DFT results

PBEsol ΔSCF on r2SCAN+rVV10 geometries run on Ru(0001), with a quarter layer of O in hcp hollows (2×2), surface Ru atom (bonded to O and 9 Ru, and to 2 C of the adsorbate; 0.9 Å below the adsorbate-free surface's top heavy atom) beside the adsorbed product of the step Ru(dmbd)(CO)3 → Ru(dmbd)(CO)2* + CO* (dmbd = 2,3-dimethylbutadiene), coverage 0.99 per nm² (remark: its lab check passed, but had no case like this; the product may have lower forms) finished: core-level Ru 3d5/2 binding energy (from the Fermi level, calibrated to one measured line) = 280.25 eV, core-level Ru 3d5/2 binding-energy shift (relative to the substrate's own line) = 0.26 eV
rev-vdW-DF2//r2SCAN+rVV10 run on amorphous HfO2 with 6.7×10¹⁴ OH/cm², inhibitor layer of pivalic acid (bound by tBuCOOH + OH* → C5H9O2* + H2O), 1.19 nm² cell (remark: r2SCAN+rVV10 missed its lab check on layers' densities and losses; one patch of a glass that a learned potential made) finished: saturation coverage (until sites run out or further molecules gain over 1.0 eV less than the first) = 3.3 molecules per nm²
rev-vdW-DF2//r2SCAN+rVV10 run on SiOCH model surface of methylated a-SiO2 (2.8 Si-CH3/nm², 1.4 OH/nm²), reaction O-H* + benzaldehyde → O-(benzaldehyde·H)*, 1.45 nm² cell (remark: r2SCAN+rVV10 missed its lab check on barriers; one patch of a glass that a learned potential made; the slab may have a lower form) finished: transition-state energy (relative to the separated reactants) = 0.67 eV
r2SCAN run on reduced-density amorphous InGaZnO4 (ρ = 5.24 g cm⁻³), Zn atom (neighbours O at 1.86, 1.94, 2.14 and 2.17 Å; H at 1.76 Å; nearest metal Zn at 2.87 Å; 1.76 Å from the defect) at interstitial H (charge 0; as H on metal; nearest metals Zn at 1.8 Å, Ga at 3.1 Å, Zn at 3.2 Å, In at 3.2 Å and In at 3.3 Å) (remark: a learned potential made the glass; this form is never the stable one in HSE06) finished: net s spin on the atom (in its PAW sphere) = -0.019 electrons, net p spin on the atom (in its PAW sphere) = 0.011 electrons, net d spin on the atom (in its PAW sphere) = 0.083 electrons
RPBE//rev-vdW-DF2 run on conversion of adsorbed CH3CH2OH and adsorbed chlorine into adsorbed CH3CH2O and adsorbed HCl on Ir(111) (remark: the top lies below the separated reactants or products) finished: activation barrier from the separately adsorbed reactants = 1.10 eV
r2SCAN-D4//ωB97X-D3(BJ) run on the gas-phase dissociative electron attachment e⁻ + VO(NH2) → V(NH2) + O⁻ (remark: not checked against measurements) finished: thermochemical threshold energy at 0 K = 4.85 eV
r2SCAN+rVV10 run on anatase TiO2 supercell of 16 formula units with 1 La and 1 Ta substituting for Ti, lowest arrangement found, stress-free, space group C2, the ideal anatase cell's axes a ≤ b (remark: not checked against measurements; the cell is polar, so this may be a frozen ferroelectric's response; includes local shifts around the defects) finished: ionic polarization from formal charges = 3.4 μC/cm²
r2SCAN run on O-deficient site (V_O) with 2 H added, close to the a-Al2O3/a-In3GaZn2O8 interface, 0.4 Å into the amorphous Al2O3 from interface 1 (remark: one site in one model; shallow levels aren't counted; the passivant doesn't stay bonded at the defect) finished: stable charge across the gap of amorphous In3GaZn2O8 = 4 e
transition-state theory on HSE06-D3(BJ)//r2SCAN+rVV10 run on amorphous Si3N4 with 4.3 NH2 and 4.3 NH per nm², carrying the product of N-H* + RuCp2 → N-Ru(C5H5)* + CpH, reaction Ru(C5H5)* + H2 → RuH* + CpH, 1.16 nm² cell, gas at 10 Pa (remark: not checked against measurements; from a constrained structure, not a true saddle; its edge-sharing tetrahedra may be unusually reactive; one patch of a glass that a learned potential made; the reference surface relaxed to a lower form; the slab has a lower form; the surface rearranged as it relaxed; with estimated vibrations) finished: log10 of the net rate per site in s⁻¹, ignoring competing reactions (150 °C) = -26.1, log10 of the net rate per site in s⁻¹, ignoring competing reactions (250 °C) = -19.8, log10 of the net rate per site in s⁻¹, ignoring competing reactions (350 °C) = -15.5, log10 of the net rate per site in s⁻¹, ignoring competing reactions (450 °C) = -12.5
PBEsol on rescaled r2SCAN geometries (VASP) run on Al (No. 225), Os substituting for Al at the (111) coherent twin boundary, relative to its site in the bulk (remark: not checked against measurements; the reference site may not be converged) finished: site energy (0.0 Å from the fault's middle, in hexagonal stacking) = 0.004 eV, site energy (2.3 Å from the fault's middle, in cubic stacking) = 0.231 eV, site energy (4.6 Å from the fault's middle, in cubic stacking) = -0.017 eV
r2SCAN-D4//ωB97X-D3(BJ) run on Cl⁻ formation from gaseous HfCl4 by electron-induced ion-pair dissociation, leaving HfCl3⁺ (remark: not checked against measurements) finished: thermochemical threshold energy at 0 K = 9.45 eV
B2GP-PLYP-D3(BJ)//ωB97X-D3(BJ) run on the gas-phase dissociative electron attachment e⁻ + Si(OMe)3(OiPr) → Si(OMe)2(OiPr) + OCH3⁻ (remark: not checked against measurements) finished: thermochemical threshold energy at 0 K = 3.82 eV
r2SCAN-D4//PBE0-D3(BJ) run on gas-phase reaction IrCl3 + NH3 → IrCl2(NH2) + HCl (remark: not checked against measurements) finished: reaction enthalpy at 298 K = 3.1 kJ/mol
rev-vdW-DF2 run on CHCOH on the (211) surface of rhodium (remark: this method missed its lab check) finished: adsorption energy (negative if bound) = -3.81 eV, formation energy (against CH4(g), H2O(g) and H2(g)) = 1.69 eV
r2SCAN with semicore states run on non-crystalline In-Zn oxide of metal composition In:Zn = 1:3, Zn atom (bonded to 4 O at 1.93 to 2.07 Å), defect-free, quenched sample 1 (remark: such values missed their lab check; a learned potential made the glass) finished: quadrupole coupling C_Q of ⁶⁷Zn = 12.7 MHz
LAK run on Mg2Ga5 (No. 139), r2SCAN structure finished: ballistic conductance per area (across the (001) plane) = 0.286 ×10¹⁵ S/m², ballistic conductance per area (across the (100) plane) = 0.422 ×10¹⁵ S/m², ballistic conductance per area (across the (110) plane) = 0.413 ×10¹⁵ S/m², ballistic conductance per area (across the (101) plane) = 0.349 ×10¹⁵ S/m², ballistic conductance per area (across the (111) plane) = 0.370 ×10¹⁵ S/m²
detailed balance with unit sticking on r2SCAN+rVV10//rev-vdW-DF2 run on SiCl3I adsorbed on Ni/Si-terminated NiSi(111) (remark: the same calculation in rev-vdW-DF2 missed its lab check on binding energies) finished: log10 of the desorption rate constant in s⁻¹ (200 °C) = 10.8, log10 of the desorption rate constant in s⁻¹ (300 °C) = 11.7, log10 of the desorption rate constant in s⁻¹ (400 °C) = 12.3
r2SCAN run on GaAs (No. 216), under a constant hydrostatic pressure of 4 GPa, in tension along [111], other stresses relaxed, stress and strain counted from the hydrostatic state finished: distance between the Ga-As neighbours that the load stretches most (at 0% tensile strain) = 2.415 Å, distance between the Ga-As neighbours that the load stretches most (at 1% tensile strain) = 2.428 Å, distance between the Ga-As neighbours that the load stretches most (at 2.5% tensile strain) = 2.448 Å, distance between the Ga-As neighbours that the load stretches most (at 5% tensile strain) = 2.487 Å, distance between the Ga-As neighbours that the load stretches most (at 7.5% tensile strain) = 2.531 Å, distance between the Ga-As neighbours that the load stretches most (at 10% tensile strain) = 2.582 Å
ωB97M-V/C-PCM//B3LYP-D4 run on rupture of the Si–N bond of Si(NHSiH3)(OSiH3)(OH)-NHSiH3 (a model cluster for silicon oxynitride) by a water molecule with the aid of H3PO4 in aqueous solution, 3 further explicit waters, etchant at 1 mol/L, associative path (remark: this method missed its lab check; ωB97M-V's Si-N barriers are far below those from measured etch rates) finished: Gibbs energy barrier at 25 °C (largest rise from the reactants or any minimum reached first) = 56.2 kJ/mol, log10 of the Eyring rate per bond in s⁻¹ (25 °C, 1 mol/L of etchant) = 2.9
r2SCAN+rVV10 on rescaled rev-vdW-DF2 geometries run on C in place of one Si atom 0.5 Å below the Si-terminated tetragonal WSi2(112) surface, C relaxes off the site (remark: the same calculation in rev-vdW-DF2 missed its lab check on pure metals) finished: substitution energy (C taken from gaseous CH4 minus 2 H2, Si returned to solid Si) = 3.41 eV, segregation energy (from the like site 4.4 Å deep, negative if this site is favored) = -1.49 eV
r2SCAN+rVV10 run on InSe monolayer, free-standing, with one top-side Se point vacancy and one Hf atom (remark: not checked against measurements; may not be converged; the atom pulls one of the sheet's from its place; a trap on the path costs more to leave; the highest hop lies on one face, not in the crossing) finished: barrier to pass through the sheet from where it lands (from above) = 0.38 eV, barrier to pass through the sheet from where it lands (from below) = 0.79 eV
rev-vdW-DF2 on r2SCAN+rVV10 geometries run on one Na atom on suspended single-layer 1H-WS2 with one O substituting for S on the upper side (remark: the same calculation in r2SCAN+rVV10 missed its lab check) finished: binding energy (at its deepest site, against the free atom, positive if bound) = 1.11 eV, energy relative to the free atom (at the transition state for passing through) = 7.25 eV, energy relative to an adatom on the pristine sheet (at its deepest site) = -0.36 eV, energy relative to an adatom on the pristine sheet (at the transition state for passing through) = 8.01 eV
r2SCAN run on Li4Ba3Sb4 (Immm), r2SCAN structure, axes a < b < c (remark: without dispersion, so weakly bound layers or chains may lie too far apart; its Fermi surface is small, so slight doping could change this greatly; it has a gap, or nearly one, in some functional, so may be no metal) finished: ballistic conductance per area (across the (111) plane) = 0.0182 ×10¹⁵ S/m²
r2SCAN + spin-orbit coupling run on LiMg2Ga (No. 225), r2SCAN structure finished: product ρλ of resistivity and mean free path (constant mean free path) = 24.2 ×10⁻¹⁶ Ω m²